- Sn3GeS4Se4 (space group Pm), sheet, 1 layer: HSE06+D3 mean distance to the nearest neighbour 2.541 Å, height between the outermost atoms 3.314 Å, lattice constant a 3.673 Å, lattice constant b 12.69 Å
- ordered W₀.₇₅Mo₀.₂₅C, (100) film, about 7 Å thick ({11-20} on the underlying hexagonal axes), with V for the outermost Mo: PBEsol mean distance to the nearest neighbour 2.091 Å, height between the outermost atoms 5.568 Å, distance from a replaced site to the nearest atom of the rest of the film 1.961 Å